Simulation summary

Compound, Space group, System, Functional, Result
Mn2CoPd9, #139, I4/mmm atomic arrangement with 56% mixed pairs, DFT-PBEsol, theoretical density 11.04 g cm⁻³; nearest-neighbor distance averaged over all atoms 2.689 Å; length of lattice vector a 5.416 Å; c-axis lattice parameter 23.10 Å
Mn8Sn, #139, -, DFT-PBEsol, theoretical density 9.009 g cm⁻³; nearest-neighbor distance averaged over all atoms 2.314 Å; length of lattice vector a 7.591 Å; c-axis lattice parameter 3.571 Å; mean Mn-site bond distance (CN = 12) 2.517 Å